{"compound": "monoclinic SmO(OH)", "space_group": "No. 11", "method": "r2SCAN", "volume [Å³/atom]": 12}
{"compound": "monoclinic Y6Bi2SbTe3", "space_group": "No. 12", "method": "r2SCAN+rVV10", "width of hyperbolic range [eV]": 0.00, "mean interband ε2 from 800 to 2500 nm": 1.8}
{"compound": "tetragonal RuBiAsO", "space_group": "No. 129", "method": "r2SCAN", "plasma frequency [eV]": 2.81, "rms Fermi velocity [×10⁵ m/s]": 4.09, "resistivity times mean free path [×10⁻¹⁶ Ω m²]": 29.0, "lowest plasma frequency [eV]": 1.40, "highest plasma frequency [eV]": 3.30, "resistivity times mean free path along best axis [×10⁻¹⁶ Ω m²]": 21.1}
{"compound": "tetragonal Sr2CoZnN", "space_group": "No. 123", "method": "r2SCAN", "magnetic moment [μB/atom]": 0.0}
{"compound": "Pd4Cu5Al", "space_group": "P-1", "method": "r2SCAN", "mean Bader charge (Pd) [e]": -0.61, "mean Bader charge (Cu) [e]": 0.12, "mean Bader charge (Al) [e]": 1.88}
{"compound": "La3CBi", "space_group": "Pm-3m", "method": "r2SCAN+rVV10", "shear modulus [GPa]": 41.3, "Young's modulus [GPa]": 103, "Poisson ratio": 0.24, "density [g/cm³]": 7.53, "hydrostatic bulk modulus [GPa]": 66.8, "universal anisotropy index": 0.20}
{"compound": "triclinic Ba2YGaS5", "space_group": "No. 2", "method": "r2SCAN+SOC", "valence spin splitting [meV]": 0.00, "valence spin splitting coefficient α [eV Å]": 0.00, "conduction spin splitting [meV]": 0.00, "conduction spin splitting coefficient α [eV Å]": 0.00}
{"compound": "LiNbO3-type MnSnO3", "method": "r2SCAN+U", "electrons per atom (filled shells, Mn 3d)": 5.2, "band centre from the valence band top (filled shells, Mn 3d) [eV]": -2.17, "electrons per atom (filled shells, Sn 5s)": 0.6, "band centre from the valence band top (filled shells, Sn 5s) [eV]": -7.54, "electrons per atom (filled shells, Sn 5p)": 0.9, "band centre from the valence band top (filled shells, Sn 5p) [eV]": -5.09}
{"compound": "orthorhombic Ta2V", "space_group": "No. 63", "method": "r2SCAN", "plasma frequency [eV]": 2.60, "rms Fermi velocity [×10⁵ m/s]": 2.93, "resistivity times mean free path [×10⁻¹⁶ Ω m²]": 23.2, "lowest plasma frequency [eV]": 1.91, "highest plasma frequency [eV]": 2.98, "resistivity times mean free path along best axis [×10⁻¹⁶ Ω m²]": 19.4}
{"compound": "tetragonal Er2Mg3Ru", "space_group": "No. 123", "method": "r2SCAN", "plasma frequency [eV]": 4.85, "rms Fermi velocity [×10⁵ m/s]": 7.19, "resistivity times mean free path [×10⁻¹⁶ Ω m²]": 16.0, "lowest plasma frequency [eV]": 4.80, "highest plasma frequency [eV]": 4.96, "resistivity times mean free path along best axis [×10⁻¹⁶ Ω m²]": 14.3}
{"compound": "rhombohedral Nb3Mo(PO4)6", "space_group": "No. 146", "method": "r2SCAN+U", "mean spins with what they induce (Mo) [μB]": 3}
{"compound": "orthorhombic PbVO2(SeO3)F", "space_group": "No. 61", "lab value": "PbVO2(SeO3)F (orthorhombic): band gap 2.69 eV", "method": "HSE06", "calculated least direct gap [eV]": 4.05, "calculated band gap with spin-orbit coupling [eV]": 4.00, "calculated least direct gap with spin-orbit coupling [eV]": 4.00}